First-principles data

According to DFT (r2SCAN), PtSn/a-Al2O3 (remark: a learned potential made the glass; this method failed a lab check: effective work function on HfO₂) has an effective work function of the metal on the dielectric of 4.51 eV. At the DFT (r2SCAN) level, Sr3Au on amorphous Al2O3 (remark: a learned potential made the glass) shows a work function of the metal surface exposed by separating the interface of 2.53 eV. According to r2SCAN with HSE06 band edges, the interface between C49-TiSi2 and Ga2AsSb (110) (remark: this method failed a lab check: a barrier's change between two contacts on one III–V crystal; this method failed a lab check: a barrier's change between two nitrides or other such compounds on Si or Ge) has an n-type barrier height of 0.163 eV and a p-type barrier height of 0.249 eV. According to r2SCAN+rVV10 with HSE06 band edges, the TaTe4 (100)/monoclinic HfO2 (11-1) interface (remark: this method failed a lab check: a barrier's change between two metals on one substrate) has an n-type barrier height of 3.17 eV and a p-type barrier height of 2.50 eV. At the r2SCAN+rVV10 with HSE06 band edges level, a film of Na3Sb (10-10) on Zn2PN3 (100) shows a valence band offset of Na3Sb with respect to Zn2PN3 of 1.82 eV and a conduction band offset of Na3Sb with respect to Zn2PN3 of -1.50 eV. At the r2SCAN+rVV10 with HSE06 band edges level, a film of Li2S (110) on SrBi2Ta2O9 (100) shows a valence band offset of Li2S with respect to SrBi2Ta2O9 of 0.780 eV and a conduction band offset of Li2S with respect to SrBi2Ta2O9 of 1.37 eV. According to r2SCAN+rVV10 with HSE06 band edges, ZrSe2 on HfS2 has a conduction band offset of ZrSe2 with respect to HfS2 of -0.0593 eV. At the r2SCAN+rVV10 level, SrF2 (110)/Ge3N4 (10-10) shows a work of separation of 1.23 J m-2, a closest atomic contact across the interface of 1.77 Å and an interfacial dipole of -1.51 eV. At the r2SCAN+rVV10 level, Rh (111)/rhombohedral Al2O3 (0001) (remark: this method failed a lab check: work of separation) shows a work of separation of 2.03 J m-2. According to r2SCAN+rVV10 with HSE06 band edges, a film of Si (100) on ZnO (11-20) has a valence band offset of Si with respect to ZnO of 2.27 eV and a conduction band offset of Si with respect to ZnO of 0.865 eV. In experiments on the interface of ZnO with Si, the valence band offset is 3.37 eV (Si's edge is the higher, film, B-doped hydrogenated microcrystalline Si on Al-doped ZnO, corrected for band bending, hard X-ray photoelectron spectroscopy). At the r2SCAN+rVV10 with HSE06 band edges level, a film of AlPO4 (0001) on trigonal SiO2 (10-10), lattice match 2 shows a valence band offset of AlPO4 with respect to SiO2 of 0.772 eV and a conduction band offset of AlPO4 with respect to SiO2 of 0.749 eV. According to DFT (r2SCAN), ThCr2Si2-type LaCo2Si2 has a calculated density of 6.40 g/cm³, a ΔE vs. competing phases of -67 meV atom⁻¹, an E_coh of 5.20 eV/atom and a density of states at the Fermi level of 0.58 per eV per atom. According to HSE06 with r2SCAN's spin-orbit shift, the 2D heterostructure In2Se3-oct/HfNI (remark: unreliable, as it has next to no gap) has a calculated band gap of HfNI of 1.37 eV and a calculated band gap of In2Se3-oct of 1.50 eV. According to r2SCAN+rVV10 with HSE06 band edges, Fm-3m YP(100) on Fm-3m AgCl(100) (remark: this method failed a lab check: a barrier's change between two metals on one substrate) has an n-type barrier height of 0.159 eV and a p-type barrier height of 2.20 eV. At the r2SCAN+rVV10 level, P-3m1 Er2O2Se(0001) on Fdd2 Ag2O3(010) shows a work of separation of 1.87 J m-2, a closest atomic contact across the interface of 2.08 Å and an interfacial dipole of -1.63 eV. At the r2SCAN+rVV10 with HSE06 band edges level, a film of hexagonal BN (0001) on NiCl2 (0001) shows a valence band offset of BN with respect to NiCl2 of 0.921 eV and a conduction band offset of BN with respect to NiCl2 of 2.20 eV. According to r2SCAN+rVV10, LiCl (100)/Mg2Ge (110), lattice match 2 has a work of separation of 0.393 J m-2, a closest atomic contact across the interface of 2.51 Å and an interfacial dipole of -0.537 eV. At the r2SCAN+rVV10 level, YIr2Si2 [P4/nmm] (partner: Mg(0001)) shows a W_ad on Mg(0001) (r²SCAN+rVV10) of 2.81 J m-2. According to DFT (r2SCAN), Ca3ZnZr2Ti2O12 [P42/n] has a calculated density of 4.64 g/cm³, a ΔE vs. competing phases of 59 meV atom⁻¹ and an E_coh of 6.42 eV/atom. According to r2SCAN+rVV10, cubic ZnS (110)/cubic LaAlO3 (110) has a work of separation of 1.37 J m-2, a closest atomic contact across the interface of 2.00 Å and an interfacial dipole of 1.45 eV. According to r2SCAN+rVV10, hexagonal Hf6PtSb2 [P-62m] (partner: Mg(0001)) has a W_ad on Mg(0001) (r²SCAN+rVV10) of 2.27 J m-2 and a W_ad/W_coh with Mg(0001) (r²SCAN+rVV10) of 1.60. At the hybrid DFT (HSE06) level, tetragonal Ba3Cd2As2F4 [I4/mmm] shows a calculated minimum direct band gap of 1.77 eV and a calculated E_g (with SOC) of 1.66 eV. According to r2SCAN+rVV10, Ca2Ta2O7 (100)/tetragonal HfO2 (001) has a work of separation of 1.53 J m-2, a closest atomic contact across the interface of 2.07 Å and an interfacial dipole of 0.515 eV. According to HSE06 + spin-orbit coupling, the GaAs0.0625P0.3125Sb0.625–AlP heterointerface on Al0.5625Ga0.4375As(110) has a conduction band offset of AlP with respect to GaAs0.0625P0.3125Sb0.625 of -0.158 eV, a valence band offset of GaAs0.0625P0.3125Sb0.625 with respect to AlP of 1.57 eV, a calculated band gap of GaAs0.0625P0.3125Sb0.625 of 0.625 eV and a calculated band gap of AlP of 2.04 eV.